{"formula": "Ni3InGa2", "sg": "P6/mmm", "xc": "r2SCAN", "shear modulus μ [GPa]": 73, "tensile modulus [GPa]": 185}
{"formula": "hexagonal KGe2V3O9", "sg": "P63/mmc", "xc": "r2SCAN+U", "shear modulus μ [GPa]": 51, "tensile modulus [GPa]": 132}
{"formula": "rhombohedral Ti8C2N3", "sg": "R-3m", "xc": "r2SCAN", "shear modulus μ [GPa]": 116, "tensile modulus [GPa]": 292}
{"formula": "triclinic CuWO4", "xc": "r2SCAN", "shear modulus μ [GPa]": 57, "tensile modulus [GPa]": 148}
{"formula": "CuCdGaS3", "sg": "C2221", "xc": "r2SCAN+rVV10", "shear modulus μ [GPa]": 27, "tensile modulus [GPa]": 73}
{"formula": "Dy2CO", "sg": "I41/amd", "xc": "r2SCAN", "shear modulus μ [GPa]": 113, "tensile modulus [GPa]": 269}
{"formula": "cubic ScZr3N4", "sg": "Pm-3m", "xc": "r2SCAN", "shear modulus μ [GPa]": 170, "tensile modulus [GPa]": 418}
{"formula": "CaGeO3 perovskite", "sg": "Pnma", "lab value": "shear modulus 109 GPa (perovskite, isotropic aggregate)", "xc": "r2SCAN+rVV10", "shear modulus μ [GPa]": 118, "tensile modulus [GPa]": 297}
{"formula": "monoclinic Ag2MgMnO4", "sg": "P2/m", "xc": "r2SCAN", "shear modulus μ [GPa]": 48, "tensile modulus [GPa]": 130}
{"formula": "triclinic Y2MoO3(SeO3)3", "sg": "P-1", "xc": "r2SCAN+rVV10", "shear modulus μ [GPa]": 43, "tensile modulus [GPa]": 112}
{"formula": "RaIn2P2", "sg": "P63/mmc", "xc": "r2SCAN+rVV10", "shear modulus μ [GPa]": 34, "tensile modulus [GPa]": 84}
{"formula": "orthorhombic AuSi", "sg": "Cmcm", "xc": "r2SCAN", "shear modulus μ [GPa]": 29, "tensile modulus [GPa]": 76}
{"formula": "monoclinic SiC4N4H10", "sg": "C2/c", "xc": "r2SCAN", "shear modulus μ [GPa]": 17, "tensile modulus [GPa]": 44}
{"formula": "Sc2SiS", "sg": "R-3m", "xc": "r2SCAN", "shear modulus μ [GPa]": 48, "tensile modulus [GPa]": 122}
{"formula": "cubic perovskite NaMoO3", "xc": "r2SCAN", "shear modulus μ [GPa]": 111, "tensile modulus [GPa]": 283}
{"formula": "tetragonal LuHf4N5", "sg": "I4/m", "xc": "r2SCAN", "shear modulus μ [GPa]": 175, "tensile modulus [GPa]": 429}
{"formula": "tetragonal Hg2CdZnS4", "sg": "I-4", "xc": "r2SCAN+rVV10", "shear modulus μ [GPa]": 18, "tensile modulus [GPa]": 50}
{"formula": "monoclinic Cr(BF4)F", "sg": "C2/c", "xc": "r2SCAN+U", "shear modulus μ [GPa]": 7, "tensile modulus [GPa]": 17}
{"formula": "Sc4Pt3Ga", "sg": "R-3m", "xc": "r2SCAN", "shear modulus μ [GPa]": 41, "tensile modulus [GPa]": 111}
{"formula": "L11 PdPt", "sg": "R-3m", "xc": "r2SCAN", "shear modulus μ [GPa]": 58, "tensile modulus [GPa]": 160}
{"formula": "CuZnGaSe3", "sg": "Cm", "xc": "r2SCAN", "shear modulus μ [GPa]": 31, "tensile modulus [GPa]": 80}
{"formula": "monoclinic Er5Ir2O12", "sg": "C2/m", "xc": "r2SCAN", "shear modulus μ [GPa]": 73, "tensile modulus [GPa]": 193}
{"formula": "ScGaO3", "sg": "Pnma", "xc": "r2SCAN", "shear modulus μ [GPa]": 94, "tensile modulus [GPa]": 245}
{"formula": "hexagonal MnFeAl", "sg": "P63/mmc", "xc": "r2SCAN", "shear modulus μ [GPa]": 89, "tensile modulus [GPa]": 220}